Q: What does HSE06 give for a non-defective Si-O bond near the SiO2-on-4H-SiC interface (polar faces) (1.7 Å into the amorphous SiO2 from interface 1, the Si face, (0001), of 4H-SiC against SiO2, total charge 0, reaction: among the atoms of Si-O + HF, a step that breaks F-H and forms Si-F and O-H) (remark: one path at one site in one model; a more direct path may be much lower; not checked against measurements)?
A: The apparent activation energy relative to the separated neutral site and gas-phase HF is 1.67 eV.

Task: estimate the RPBE result for an O vacancy close to the SiO2/Si0.25Ge0.75(001) interface, with unstrained Si0.25Ge0.75 (0.1 Å into the Si0.25Ge0.75 from interface 1, total charge 0, reaction: Si-Si + HF → Si-F + H-Si) (remark: one path at one site in one model; an end point may not be fully relaxed; not checked against measurements).
Answer: apparent activation energy relative to the separated neutral site and gas-phase HF 1.98 eV